Simulation summary

DFT (r2SCAN) predicts that the (011) surface of Sr2Ni2GeP (P21) (no spin) has a surface energy of 0.99 J/m2.
DFT (r2SCAN) predicts that orthorhombic Hf2Si2AsTe (Pmma, no. 51) has a shear modulus of 70 GPa and a Young's modulus of 173 GPa.
DFT (r2SCAN) predicts that the (021) surface of orthorhombic TiGeSi (Cmcm, no. 63) has a surface energy of 1.15 J/m2.
DFT (r2SCAN) gives triclinic ordered Mg0.25Cd0.25Zn0.5BeTe2 (P1, no. 1) a volume of 26.7 Å³/atom.